First-principles data

hydroxylated ZrO2(-111) in the monoclinic phase, with 4.5 bridging OH/nm², reaction O-H* + MoCl5 → O-MoCl4* + HCl, 1.33 nm² periodic slab, gas held at 10 Pa | transition-state theory on rev-vdW-DF2//r2SCAN+rVV10 (remark: this method missed its lab check on sticking probabilities; a lower path may exist; includes a rearrangement of the surface; with estimated vibrations) | common logarithm of the net per-site reaction rate in s⁻¹ at 150 °C, competition from other reactions ignored: 0.2 | common logarithm of the net per-site reaction rate in s⁻¹ at 250 °C, competition from other reactions ignored: 2.6 | common logarithm of the net per-site reaction rate in s⁻¹ at 350 °C, competition from other reactions ignored: 3.9 | common logarithm of the net per-site reaction rate in s⁻¹ at 450 °C, competition from other reactions ignored: 4.1
an isolated pair of neutral Kr and Ag atoms, lowest electronic state found, relative to the separate atoms | scalar-relativistic MP2 (remark: not checked against measurements) | energy relative to the separated atoms at R = 0.45 Å: 3455.5 eV | energy relative to the separated atoms at R = 0.5 Å: 2480.7 eV | energy relative to the separated atoms at R = 0.7 Å: 839.4 eV | energy relative to the separated atoms at R = 0.8 Å: 517.0 eV | energy relative to the separated atoms at R = 0.9 Å: 316.1 eV | energy relative to the separated atoms at R = 1 Å: 195.0 eV
cation–anion codoped Pca2₁ Hf0.5Zr0.5O2 (V on 6.25% of cation sites, N on 3.12% of anion sites), fully relaxed, single Hf15Zr15V2O62N2 SQS | HSE06 on r2SCAN+rVV10 geometries (remark: not checked against measurements) | theoretical bandgap energy (counting any defect levels): 3.72 eV
amorphous SiO2 surface with an OH density of 4.1 nm⁻², H2O adsorbed on a full inhibitor layer of benzotriazole (bound by benzotriazole + OH* → C6H4N3* + H2O; 2.1 per nm²), cell footprint 1.45 nm² | transition-state theory on ωB97M-V//r2SCAN+rVV10 (remark: r2SCAN+rVV10 missed its lab check on layers' densities and losses; one patch of a glass that a learned potential made; the slab has a lower form) | activation energy for molecular desorption from the Arrhenius equation at 250 °C: 0.57 eV | log10 of the first-order rate constant for molecular desorption in s⁻¹ at 150 °C: 9.8 | log10 of the first-order rate constant for molecular desorption in s⁻¹ at 250 °C: 11.1 | log10 of the first-order rate constant for molecular desorption in s⁻¹ at 350 °C: 12.0 | log10 of the first-order rate constant for molecular desorption in s⁻¹ at 450 °C: 12.6
single Ti atom on unsupported monolayer hexagonal BN with a six-atom ring hole passivated by 6 H, one per rim atom | rev-vdW-DF2 on r2SCAN+rVV10 geometries (remark: not checked against measurements; an electronic state is unsure; assumes that the spin changes freely) | penetration barrier through the sheet from the landing site: 0.31 eV
CCHCHCHCCHC adsorbed on Rh(211) | rev-vdW-DF2 | adsorbate net charge from Bader charge analysis: -0.87 e | adsorbate-induced work function change, one adsorbate per 1.07 nm²: -0.71 eV | highest harmonic wavenumber of the adsorbate: 3074 cm⁻¹
reaction [WO2(OH)2(H2O)2] + HF ⇌ [WO2F(OH)(H2O)2] + H2O in aqueous solution | LC-ωPBE-D3(BJ)/SMD//B3LYP-D4 with no outer waters (remark: not checked against measurements, and ωB97M-V/SMD's mean absolute error on binding constants is 8.1 log units) | logarithmic equilibrium constant log K at 25 °C: 7.4
an O vacancy holding one H in amorphous In-Ga-Zn oxide (In:Ga:Zn = 1:3:6), mean over sites, Fermi level at the conduction band minimum, against ½O2 and ½H2 | HISS (remark: a learned potential made the glass; not checked against measurements) | energy of formation for charge state +1: 3.98 eV
silicon-I, Ar_i center, ground-state configuration along the migration path | hybrid DFT (HSE06) (remark: a rival form or path lies close; the same calculation in r2SCAN missed its lab check) | isotropic elastic dipole in charge state 0 (positive for lattice expansion): 14.7 eV
molybdenum (space group Im-3m), [-1-11] shear on (112) at fixed hydrostatic p = 4 GPa, other σij relaxed, σ and ε taken with respect to the unsheared state at p | DFT (r2SCAN) | length of the most stretched Mo–Mo bond at 0% shear strain: 3.136 Å | length of the most stretched Mo–Mo bond at 1.4% shear strain: 3.154 Å | length of the most stretched Mo–Mo bond at 3.5% shear strain: 3.182 Å | length of the most stretched Mo–Mo bond at 7% shear strain: 3.232 Å | length of the most stretched Mo–Mo bond at 10.5% shear strain: 3.286 Å | length of the most stretched Mo–Mo bond at 14% shear strain: 3.342 Å
decomposition of *CH3C to *CH3 and *C over CsCl-type RuSi(110) with mixed Ru/Si termination | harmonic transition-state theory on optB88-vdW//rev-vdW-DF2 (remark: the same calculation in rev-vdW-DF2 missed its lab check on barriers) | log10 kf(200 °C) in s⁻¹: -5.3 | log10 kf(300 °C) in s⁻¹: -2.1 | log10 kf(400 °C) in s⁻¹: 0.1 | log10 of the reverse rate constant in s⁻¹ at 300 °C, per site at unit coverages: 4.5
tetragonal (P42/nmc) Hf0.5Zr0.5O2 with Ti on 3.12% of the cation sites, stress-free, one quasi-random Zr16Hf15TiO64 cell | DFT (r2SCAN) (remark: not checked against measurements) | shortest lattice parameter of the pseudocubic cell: 5.071 Å | second-longest pseudocubic lattice parameter: 5.071 Å | length of the longest pseudocubic cell edge: 5.215 Å
carbon-depositing step CNH2* → NH2* + C* on mixed aluminum/cobalt-terminated CoAl(110) | optB88-vdW//rev-vdW-DF2 (remark: not checked against measurements) | ΔrE for separately adsorbed species: 0.36 eV
an intermediate of the gas-phase ligand exchange MoOCl4 + AlH3 → MoH(O)Cl3 + AlH2Cl, singlet, with both the old and the new bonds | ωB97X-V | r(Al–Cl) for the bond made in the reaction: 2.20 Å | Mayer bond order of the Al–Cl bond formed in the reaction: 0.79
clean (-111) facet of m-HfO2, band of the antisymmetric deformation of CH3 bonded to N (the lower in wavenumber of 2 such; 2 modes per cell) at the reacting site after the step SiMe3(NMe2) → SiMe3* + NMe2*, cell covering 1.3 square nanometres | r2SCAN+rVV10 (remark: not checked against measurements; the product may have lower forms) | IR intensity per cell from the dynamic dipole normal to the surface: 3.9 km/mol
process e⁻ + NiO(OH) → NiO + OH⁻ (dissociative attachment, gas phase) | ωB97M-V//ωB97X-D3(BJ) (remark: not checked against measurements) | thermochemical threshold at 0 K: 1.78 eV